Simulation summary

crystal & symmetry & case & theory & remark & result \\
\hline
monoclinic Zr$_3$Cr$_2$N$_5$(100) & C2/m & 4.4 Å thick & DFT-r2SCAN & doubtful: the cell isn't fully relaxed & surface energy 2.10 J/m2 \\
monoclinic RhAgTe$_4$ & P2/m & point defect Sb$_{\mathrm{Ag}}$, 1 out of 4 & HISS & - & density of electronic states g(E) within roughly 0.4 eV on either side of the Fermi level 0.272 states/eV per atom \\
tetragonal ScZrTi$_2$P$_2$(100) & I4mm & 3.7 Å thick & DFT-r2SCAN & - & vacuum work function 3.54 eV \\
tetragonal Cs$_2$MoOF$_5$(100) & I4mm & 12.9 Å thick & DFT (LDA) & - & electron affinity (EA) 3.48 eV \\